Calculated properties

MACE-MPA-0+D3(BJ) (machine-learned potential) run on K₂CdTiO₄ (space group No. 82), +1.12% shear strain between [001] and [110] finished: energy relative to the unstrained structure = 0.166 meV atom⁻¹, shear stress component = 0.265 GPa
M06-HF run on Sc₄Te₃S₄ (space group No. 12), on the lattice of Y4Te3S4 (remark: doubtful: a control may not isolate what it is meant to, or may not be quite as described) finished: calculated band-gap energy = 6.21 eV
HLE17 run on AgAlSe2O8 (space group C2/m), at 6 GPa finished: calculated band-gap energy = 2.90 eV
HSE06 run on Ni₅Ag₃ (space group No. 65), on the lattice of Ni5Cu3 (remark: doubtful: it relaxed to a cell whose proportions differ from the given one's by over 8%) finished: net magnetization = 0.52 μB per atom
rev-vdW-DF2 run on FeSCl7 (space group P1) (remark: doubtful) finished: hole effective mass (harmonic mean over directions) = 2.551 m0
PBEsol+DMFT run on WVSe₄ (space group No. 35) finished: largest screened d-shell local moment in the paramagnetic phase = 0.399 μ_B, highest instantaneous on-site magnetic moment of the d electrons = 1.856 μ_B, mass enhancement m*/m = 1.286
MACE-MPA-0 (machine-learned potential) run on ZrWNbC₃ (space group No. 156) finished: G_VRH = 164.3 GPa, E_VRH = 423.4 GPa, elastic constant C11 = 525.2 GPa, elastic constant C12 = 198.1 GPa, elastic constant C13 = 258.1 GPa, elastic constant C33 = 534.0 GPa
HSE06 run on Co₄PdCu (space group No. 8) finished: net magnetization = 1.40 μB per atom